r2SCAN run on Ti2BN (Cm) finished: magnetic moment per atom = 0.00 μB/atom